Simulation summary

LAK on r2SCAN geometries predicts that a Zn atom (bonded to 4 O at 1.89 to 2.10 Å) in a-InGaZnO4 at a low density of 5.53 g/cm³ (melt-quench model no. 8, without defects) (remark: such values missed their lab check; a learned potential made the glass) has a C_Q(⁶⁷Zn) of 20.0 MHz.